Simulation summary

r2SCAN+rVV10 predicts that Hg₈Cd₃RhTe₈S₄ (Cm, #8) has a shear modulus of 11 GPa and a Young's modulus of 30 GPa.

r2SCAN+rVV10 predicts that Sc4C2Br5 (C2/m) has a shear modulus of 27 GPa and a Young's modulus of 67 GPa.

r2SCAN+U gives W₂O₅ (P2/m, #10) a shear modulus of 80 GPa and a Young's modulus of 214 GPa.

r2SCAN+rVV10 gives AuB₂₆N₂₇ (Cm, #8) a shear modulus of 87 GPa and a Young's modulus of 213 GPa.

r²SCAN predicts that Zr₃PtC (Cmcm, #63) has a shear modulus of 80 GPa and a Young's modulus of 207 GPa.

r²SCAN predicts that Y₃Rh₂In₃ (P6̄2m, #189) has a shear modulus of 35 GPa and a Young's modulus of 91 GPa.

r2SCAN+rVV10 gives CdC₆O₄N₂H₂ (P2₁/c, #14) a shear modulus of 11 GPa and a Young's modulus of 29 GPa.

r2SCAN+U+rVV10 gives triclinic CuWO₄ a shear modulus of 61 GPa and a Young's modulus of 161 GPa.